DFT results

Task: estimate the r²SCAN+rVV10 result for the reaction Si-CH3 + H2S → Si-SH + CH4 of one molecule with one Si-CH3 bond in organosilicate glass (SiCOH) with two methyl groups to three Si (modelled as Si27C18O45H54) (at one 1.84 Å bond picked for a low transition state, with the attacked Si bonded to 3 O and 1 C, and the leaving C to 3 H and 1 Si at angles of 109°, 112° and 112° to the bond) (remark: the glass is a bond-switching model).
Answer: zero-point correction ΔE_ZPE for the intact molecule adjacent to the bond before reaction (vs. isolated molecule and pristine glass) 0.06 eV, zero-point energy correction to the transition-state energy relative to the free gas and the empty glass 0.02 eV and zero-point contribution to the reaction energy (referenced to the isolated molecule and the empty glass, by-product in the gas phase) 0.07 eV

Task: estimate the r²SCAN+rVV10 result for the reaction Si-CH3 + HBr → Si-Br + CH4 of one molecule with one Si-CH3 bond in a-SiCN:H with 39 at.% H (modeled as Si36N22C28H54) (attack on Si bonded to 1 N and 3 C, cleaving one 1.88 Å bond to C that carries 3 H and 1 Si, at 106°, 112° and 116° to that bond, site chosen for low TS energy) (remark: the glass is a bond-switching model).
Answer: zero-point correction ΔE_ZPE for the intact molecule adjacent to the bond before reaction (vs. isolated molecule and pristine glass) 0.05 eV, zero-point energy correction to the transition-state energy relative to the free gas and the empty glass 0.01 eV and zero-point contribution to the reaction energy (referenced to the isolated molecule and the empty glass, by-product in the gas phase) 0.08 eV

Task: estimate the r²SCAN+rVV10 result for the reaction B-O + H2 → B-H + H-O of one molecule with one B-O bond in B/P co-doped amorphous silica (3 B and 2 P per 14 Si, Si28B6P4O75 supercell) (one representative bond, r = 1.35 Å, attacked atom B (neighbors O ×3), leaving atom O (neighbors B ×1, Si ×1, bond angle 142°)) (remark: the glass is a bond-switching model).
Answer: zero-point correction ΔE_ZPE for the intact molecule adjacent to the bond before reaction (vs. isolated molecule and pristine glass) 0.06 eV, zero-point energy correction to the transition-state energy relative to the free gas and the empty glass 0.14 eV and zero-point energy correction to the reaction energy (relative to the free gas and the empty glass) 0.25 eV

Task: estimate the r²SCAN+rVV10 result for the reaction Si-O + NH3 → Si-NH2 + H-O of one molecule with one Si-O bond in bridged organosilica glass (SiCOH) with 25% CH2 and 75% O bridges (simulated as Si32C16O48H32) (attack on the Si of an SiO4 unit at one 1.62 Å bond chosen for a low saddle point, leaving O shared by 2 Si with a bridging angle of 135°) (remark: the glass is a bond-switching model).
Answer: zero-point correction ΔE_ZPE for the intact molecule adjacent to the bond before reaction (vs. isolated molecule and pristine glass) 0.13 eV, zero-point energy correction to the transition-state energy relative to the free gas and the empty glass 0.04 eV and zero-point energy correction to the reaction energy (relative to the free gas and the empty glass) 0.08 eV

Task: estimate the r²SCAN+rVV10 result for the reaction Si-O + H2 → Si-H + H-O of one molecule with one Si-O bond in amorphous SiO2 (at one 1.63 Å bond picked as typical, with the attacked Si bonded to 4 O, and the leaving O to 2 Si at an angle of 128° to the bond) (remark: a learned potential made the glass).
Answer: zero-point correction ΔE_ZPE for the intact molecule adjacent to the bond before reaction (vs. isolated molecule and pristine glass) 0.03 eV, zero-point energy correction to the transition-state energy relative to the free gas and the empty glass 0.13 eV and zero-point energy correction to the reaction energy (relative to the free gas and the empty glass) 0.26 eV

Task: estimate the r²SCAN+rVV10 result for the reaction Ti-O + HF → Ti-F + H-O of one molecule with one Ti-O bond in amorphous TiO2 network (attack on the Ti of an TiO5 unit at one 1.78 Å bond chosen for a low saddle point, leaving O shared by 2 Ti with a bridging angle of 131°) (remark: a learned potential made the glass; other bonds change too; the energy may include a settling of the glass).
Answer: zero-point correction ΔE_ZPE for the intact molecule adjacent to the bond before reaction (vs. isolated molecule and pristine glass) 0.06 eV

Task: estimate the r²SCAN+rVV10 result for the reaction Si-CH3 + H2O → Si-OH + CH4 of one molecule with one Si-CH3 bond in hydrogenated amorphous silicon carbide (a-SiC:H, 42 at.% H, Si40C44H60 cell) (at a representative 1.89 Å Si–C bond, with the attacked Si coordinated by 4 C, and the leaving C by 3 H and 1 Si at 104°, 109° and 122° to that bond) (remark: the glass is a bond-switching model).
Answer: zero-point correction ΔE_ZPE for the intact molecule adjacent to the bond before reaction (vs. isolated molecule and pristine glass) 0.05 eV, zero-point energy correction to the transition-state energy relative to the free gas and the empty glass -0.04 eV and zero-point contribution to the reaction energy (referenced to the isolated molecule and the empty glass, by-product in the gas phase) 0.02 eV